Computed values

[GLLB-SC] HfZr3O8 (space group P-4m2): calculated electronic band gap = 7.3 eV
[PBE+D3(BJ)] In2SeS (space group P-3m1): volume = 28 Å³ per atom
[GW (G0W0@PBEsol)] Al2SeS (space group P-6m2): calculated electronic band gap = 2.2 eV
[DFT-r2SCAN] Ru8Nb2TaTi (space group R3m, no. 160): volume = 15 Å³ per atom
[DFT-PBEsol] AlGa2Sb3Se9, sheet: mean nearest-neighbour distance = 2.635 angstrom, separation of the outermost nuclei along the surface normal = 6.432 angstrom, unit-cell parameter a = 6.647 angstrom, average distance from the Se site to the atoms in its nearest-neighbour shell = 2.746 angstrom
[MS2] copper monobromide (CuBr) (space group P63mc, no. 186): formation energy = -0.2 eV per atom [lab value: CuBr (sphalerite, F-43m): formation enthalpy = -0.5421 eV/atom]
[MACE-MPA-0+D3(BJ) (machine-learned potential)] TaLaPb2O6 (space group R-3, no. 148): elastic constant C44 = 41.45 GPa
[DFT-PBEsol] Ge4HfSnO8 (space group P2/m, no. 10): conduction-band effective mass = 0.58 mₑ